Calculated properties

ordered Mg$_{0.25}$Cd$_{0.75}$F$_2$ (Immm, orthorhombic); DFT-LDA; atomic volume 13.8 Å³/atom
Ta$_2$Nb (I4/mmm, tetragonal); PET-OMAD-S (machine-learned potential); atomic volume 17.6 Å³/atom
AlPbO$_3$ (P$\bar{3}$1m, trigonal); PET-OMat-S (machine-learned potential); atomic volume 15.6 Å³/atom
In$_2$AlNAs$_2$ (P3m1, trigonal); HSE; atomic volume 22.0 Å³/atom
BaFe$_2$PAs (I4mm, tetragonal), uniaxially strained by +0.75% along [100]; GGA-PBEsol; atomic volume 18.0 Å³/atom
Pd$_3$Au$_3$Cu$_3$In$_2$Sn (P$\bar{1}$, triclinic); PET-MAD-S 1.6 (machine-learned potential); atomic volume 16.1 Å³/atom
Al$_2$NP (Pmn2$_1$, orthorhombic); rMS-RPBEl; atomic volume 14.9 Å³/atom
Al2SbAs (P-4m2); revTPSS; atomic volume 26.1 Å³/atom